We ran optPBE-vdW on CrN3Zr2 (space group Immm) (remark: doubtful: it includes the strain energy of another functional's geometry) and found that its energy of formation is -1.4 eV per atom.

When Al8GeIr2 (space group C2/m) is calculated with HSE06 (remark: doubtful: it includes the strain energy of another functional's geometry), the energy of formation is -0.6 eV per atom.

We ran HSE06 on AgLa2Ni2 (space group P4/mbm) (remark: doubtful: it includes the strain energy of another functional's geometry) and found that its energy of formation is -0.3 eV per atom.

We ran r²SCAN+D3(BJ) on ordered NiTe0.5Se1.5 (space group R-3m) and found that its energy of formation is -0.3 eV per atom.

When a sheet of Bi2STeI2 (space group Pm) (1 layer) is calculated with LDA (remark: doubtful: it includes the strain energy of another functional's geometry), the energy of formation is -0.5 eV per atom.

We ran LDA on Au6CuAgSn6 (space group R3) (remark: doubtful: it includes the strain energy of another functional's geometry) and found that its energy of formation is -0.1 eV per atom.

When H3InNF3 (space group Aem2) is calculated with r²SCAN+D3(BJ) (remark: doubtful: it includes the strain energy of another functional's geometry), the energy of formation is -1.7 eV per atom.

We ran vdW-DF on Au7CdAg2 (space group C2/m) (remark: doubtful: it includes the strain energy of another functional's geometry) and found that its energy of formation is 0.0 eV per atom.

When Zr2Co2Au (space group P4/mbm) is calculated with LDA (remark: doubtful: it includes the strain energy of another functional's geometry), the energy of formation is -0.5 eV per atom.

When Al5IrNi2Rh2 (space group R3m) is calculated with PBEsol, the energy of formation is -0.9 eV per atom.

When Bi3Sb4ScSe6Te6 (space group Pm) is calculated with MS0 (remark: doubtful: it includes the strain energy of another functional's geometry), the energy of formation is -0.4 eV per atom.

When Sb2VZr6 (space group P-62m) is calculated with LDA (remark: doubtful: it includes the strain energy of another functional's geometry), the energy of formation is -0.5 eV per atom.

We ran r²SCAN+D3(BJ) on MoNbSe4 (space group Pmma) and found that its energy of formation is -0.9 eV per atom.

We ran r2SCAN on ordered BaGeAs0.5P1.5 (space group C2) and found that its energy of formation is -0.7 eV per atom.

We ran SevenNet-l3i5 (machine-learned potential) on Ag2BaGeS3Se (space group Cm) and found that its energy of formation is -0.8 eV per atom.

We ran BEEF-vdW on Ge4ScTi (space group Amm2) (remark: doubtful: it includes the strain energy of another functional's geometry) and found that its energy of formation is -0.4 eV per atom.

We ran r²SCAN+SOC on BaIr2GaSn (space group P4/nmm) (remark: doubtful: it includes the strain energy of another functional's geometry) and found that its energy of formation is -0.5 eV per atom.

When Al2As3B (space group Imm2) is calculated with r2SCAN, the energy of formation is -0.3 eV per atom.

We ran AM05 on BrCl2LiMg (space group P2_1/m) and found that its energy of formation is -1.8 eV per atom.

When ordered K0.5Na0.5CdSb (space group P-3m1) is calculated with LDA (remark: doubtful: it includes the strain energy of another functional's geometry), the energy of formation is -0.3 eV per atom.

We ran r2SCAN on Hf3Mo2Pd (space group Cmmm) and found that its energy of formation is -0.3 eV per atom.

We ran PBEsol on Cu4La3O2P4 (space group I4/mmm) and found that its energy of formation is -1.5 eV per atom.

We ran LDA on SrAgTeF (space group P4/nmm) (remark: doubtful: it includes the strain energy of another functional's geometry) and found that its energy of formation is -2.1 eV per atom.

We ran SevenNet-0 (machine-learned potential) on MnMoNb5V (space group Amm2) and found that its energy of formation is 0.0 eV per atom.

When AgAuNi2Sn4 (space group C2/m) is calculated with AM05 (remark: doubtful: it includes the strain energy of another functional's geometry), the energy of formation is -0.2 eV per atom.

We ran r2SCAN on CuFe4Rh5 (space group P4/mmm) and found that its energy of formation is -0.2 eV per atom.

We ran PET-OMat-S (machine-learned potential) on Ag3Ba2Bi4Pd (space group P-4m2) and found that its energy of formation is -0.4 eV per atom.

We ran PET-OMat-S (machine-learned potential) on Ba3Mg2In7 (space group R-3m) and found that its energy of formation is -0.4 eV per atom.

When NaCaP (space group F-43m) is calculated with r²SCAN+D3(BJ), the energy of formation is -1.0 eV per atom.

We ran r²SCAN+SOC on RuRh2Pt (space group I-4m2) and found that its energy of formation is 0.0 eV per atom.

When BaCsH6Ir (space group F-43m) is calculated with vdW-DF3-opt1 (remark: doubtful: it includes the strain energy of another functional's geometry), the energy of formation is -0.5 eV per atom.

We ran r2SCAN on Al5Cu3 (space group C2/m) and found that its energy of formation is -0.1 eV per atom.